First-principles data

When B at the Σ11(113)[1-10] STGB in bcc Mo (interstitial impurity, 1.01 impurity atoms per nm²) is calculated with DFT-r2SCAN, the shortest B-Mo distance is 2.20 Å, the Bader charge of the B solute is -1.15 e and the expansion normal to the boundary, relative to the clean one is 0.03 Å.